Al15ZrTb4 in R-3m
functional: r2SCAN meta-GGA
unscreened intraband plasma energy: 3.81 eV
smallest eigenvalue of the unscreened plasma frequency tensor: 3.54 eV
position of the lowest plasmon resonance: 15.30 eV
fraction of incident sunlight absorbed by an opaque specimen: 39 %
VLT (10 nm film): 16 %
hyperbolic window width: 0.00 eV

Nb7S8 in P3m1
functional: r2SCAN meta-GGA
unscreened intraband plasma energy: 1.69 eV
smallest eigenvalue of the unscreened plasma frequency tensor: 1.50 eV
fraction of incident sunlight absorbed by an opaque specimen: 49 %
VLT (10 nm film): 25 %
mean ε2 over 800–2500 nm (interband only, no Drude term): 33

RhPd2PtGa2 in Pmc21
functional: r2SCAN meta-GGA
unscreened intraband plasma energy: 3.48 eV
smallest eigenvalue of the unscreened plasma frequency tensor: 2.73 eV
quasi-static Q_LSPR (−ε_1/ε_2) at 633 nm: 0.36
fraction of incident sunlight absorbed by an opaque specimen: 38 %
VLT (10 nm film): 24 %
hyperbolic window width: 0.00 eV

MnFe3Co4 in Im-3m
functional: r2SCAN meta-GGA
unscreened intraband plasma energy: 5.50 eV
position of the lowest plasmon resonance: 8.94 eV
quasi-static Q_LSPR (−ε_1/ε_2) at 633 nm: 0.00
fraction of incident sunlight absorbed by an opaque specimen: 41 %
VLT (10 nm film): 22 %
mean ε2 over 800–2500 nm (interband only, no Drude term): 20

Al5IrMg in P4/mmm
functional: r2SCAN meta-GGA
unscreened intraband plasma energy: 4.89 eV
smallest eigenvalue of the unscreened plasma frequency tensor: 4.81 eV
position of the lowest plasmon resonance: 16.71 eV
quasi-static Q_LSPR (−ε_1/ε_2) at 633 nm: 0.21
fraction of incident sunlight absorbed by an opaque specimen: 34 %
VLT (10 nm film): 13 %

InAu3Y in Pmmn
functional: r2SCAN meta-GGA
unscreened intraband plasma energy: 4.81 eV
smallest eigenvalue of the unscreened plasma frequency tensor: 4.48 eV
position of the lowest plasmon resonance: 11.67 eV
quasi-static Q_LSPR (−ε_1/ε_2) at 633 nm: 0.74
fraction of incident sunlight absorbed by an opaque specimen: 31 %
VLT (10 nm film): 33 %

BaIr12B6 in R-3m
functional: r2SCAN meta-GGA
unscreened intraband plasma energy: 2.87 eV
smallest eigenvalue of the unscreened plasma frequency tensor: 2.70 eV
fraction of incident sunlight absorbed by an opaque specimen: 42 %
VLT (10 nm film): 18 %
hyperbolic window width: 0.00 eV
mean ε2 over 800–2500 nm (interband only, no Drude term): 39

Ga4Au2YSr in Amm2
functional: r2SCAN meta-GGA
unscreened intraband plasma energy: 3.61 eV
smallest eigenvalue of the unscreened plasma frequency tensor: 3.55 eV
position of the lowest plasmon resonance: 13.37 eV
quasi-static Q_LSPR (−ε_1/ε_2) at 633 nm: 0.06
fraction of incident sunlight absorbed by an opaque specimen: 41 %
VLT (10 nm film): 21 %

Li7Sn2 in Cmmm
functional: r2SCAN meta-GGA
unscreened intraband plasma energy: 2.49 eV
smallest eigenvalue of the unscreened plasma frequency tensor: 1.24 eV
position of the lowest plasmon resonance: 11.79 eV
fraction of incident sunlight absorbed by an opaque specimen: 52 %
VLT (10 nm film): 23 %
hyperbolic window width: 0.38 eV

In5AuBa2 in Cmcm
functional: r2SCAN meta-GGA
unscreened intraband plasma energy: 2.81 eV
smallest eigenvalue of the unscreened plasma frequency tensor: 2.50 eV
position of the lowest plasmon resonance: 9.98 eV
quasi-static Q_LSPR (−ε_1/ε_2) at 633 nm: 0.16
fraction of incident sunlight absorbed by an opaque specimen: 39 %
VLT (10 nm film): 22 %

Pd2La2Te in P4/mbm
functional: r2SCAN+rVV10
unscreened intraband plasma energy: 3.00 eV
smallest eigenvalue of the unscreened plasma frequency tensor: 2.72 eV
position of the lowest plasmon resonance: 11.76 eV
fraction of incident sunlight absorbed by an opaque specimen: 49 %
VLT (10 nm film): 34 %
hyperbolic window width: 0.00 eV

Ta5Nb5W2 in C2/m
functional: r2SCAN meta-GGA
unscreened intraband plasma energy: 5.53 eV
smallest eigenvalue of the unscreened plasma frequency tensor: 5.08 eV
position of the lowest plasmon resonance: 22.50 eV
quasi-static Q_LSPR (−ε_1/ε_2) at 633 nm: 0.05
fraction of incident sunlight absorbed by an opaque specimen: 33 %
VLT (10 nm film): 25 %

Ba2In6Ga3 in P-62m
functional: r2SCAN meta-GGA
unscreened intraband plasma energy: 2.89 eV
smallest eigenvalue of the unscreened plasma frequency tensor: 2.51 eV
position of the lowest plasmon resonance: 10.85 eV
quasi-static Q_LSPR (−ε_1/ε_2) at 633 nm: 0.07
fraction of incident sunlight absorbed by an opaque specimen: 36 %
VLT (10 nm film): 14 %

Pd3Cu5 in Cmmm
functional: r2SCAN meta-GGA
unscreened intraband plasma energy: 6.39 eV
smallest eigenvalue of the unscreened plasma frequency tensor: 6.22 eV
quasi-static Q_LSPR (−ε_1/ε_2) at 633 nm: 0.53
fraction of incident sunlight absorbed by an opaque specimen: 34 %
VLT (10 nm film): 28 %
hyperbolic window width: 0.00 eV

CeCoGe in P4/nmm
functional: r2SCAN meta-GGA
unscreened intraband plasma energy: 2.65 eV
smallest eigenvalue of the unscreened plasma frequency tensor: 2.19 eV
position of the lowest plasmon resonance: 15.03 eV
quasi-static Q_LSPR (−ε_1/ε_2) at 633 nm: 0.13
fraction of incident sunlight absorbed by an opaque specimen: 49 %
VLT (10 nm film): 34 %

Sn4RuNiCa2 in Amm2
functional: r2SCAN meta-GGA
unscreened intraband plasma energy: 3.62 eV
smallest eigenvalue of the unscreened plasma frequency tensor: 3.07 eV
position of the lowest plasmon resonance: 14.65 eV
fraction of incident sunlight absorbed by an opaque specimen: 46 %
VLT (10 nm film): 28 %
hyperbolic window width: 0.00 eV

MnTmGe in P-62m
functional: r2SCAN meta-GGA
unscreened intraband plasma energy: 1.49 eV
position of the lowest plasmon resonance: 16.08 eV
fraction of incident sunlight absorbed by an opaque specimen: 52 %
VLT (10 nm film): 25 %
mean ε2 over 800–2500 nm (interband only, no Drude term): 22

Sr2Zn3Ga5 in P-4m2
functional: r2SCAN meta-GGA
unscreened intraband plasma energy: 5.57 eV
smallest eigenvalue of the unscreened plasma frequency tensor: 4.06 eV
position of the lowest plasmon resonance: 12.35 eV
quasi-static Q_LSPR (−ε_1/ε_2) at 633 nm: 0.29
fraction of incident sunlight absorbed by an opaque specimen: 36 %
VLT (10 nm film): 22 %

Zn4Cu2Mg in I4/mmm
functional: r2SCAN meta-GGA
unscreened intraband plasma energy: 7.31 eV
smallest eigenvalue of the unscreened plasma frequency tensor: 6.05 eV
position of the lowest plasmon resonance: 12.09 eV
quasi-static Q_LSPR (−ε_1/ε_2) at 633 nm: 1.0
fraction of incident sunlight absorbed by an opaque specimen: 24 %
VLT (10 nm film): 21 %

InFe4Nb in F-43m
functional: r2SCAN meta-GGA
unscreened intraband plasma energy: 2.49 eV
position of the lowest plasmon resonance: 15.75 eV
fraction of incident sunlight absorbed by an opaque specimen: 41 %
VLT (10 nm film): 19 %
mean ε2 over 800–2500 nm (interband only, no Drude term): 47

BiSnCa2 in P4/mmm
functional: r2SCAN+rVV10
unscreened intraband plasma energy: 6.34 eV
smallest eigenvalue of the unscreened plasma frequency tensor: 2.99 eV
position of the lowest plasmon resonance: 11.27 eV
quasi-static Q_LSPR (−ε_1/ε_2) at 633 nm: 0.46
fraction of incident sunlight absorbed by an opaque specimen: 37 %
VLT (10 nm film): 53 %

Al3Ag5 in Pmm2
functional: r2SCAN meta-GGA
unscreened intraband plasma energy: 7.32 eV
smallest eigenvalue of the unscreened plasma frequency tensor: 6.61 eV
position of the lowest plasmon resonance: 9.31 eV
quasi-static Q_LSPR (−ε_1/ε_2) at 633 nm: 1.4
fraction of incident sunlight absorbed by an opaque specimen: 21 %
VLT (10 nm film): 25 %

Zn4HfMg in P6/mmm
functional: r2SCAN meta-GGA
unscreened intraband plasma energy: 5.60 eV
smallest eigenvalue of the unscreened plasma frequency tensor: 5.43 eV
position of the lowest plasmon resonance: 14.10 eV
fraction of incident sunlight absorbed by an opaque specimen: 44 %
VLT (10 nm film): 22 %
hyperbolic window width: 0.00 eV

La8Sb4AsTe3 in R-3m
functional: r2SCAN+rVV10
unscreened intraband plasma energy: 3.52 eV
position of the lowest plasmon resonance: 1.09 eV
transparency bandwidth above the plasmon resonance: 0.31 eV
fraction of incident sunlight absorbed by an opaque specimen: 64 %
VLT (10 nm film): 45 %
hyperbolic window width: 0.00 eV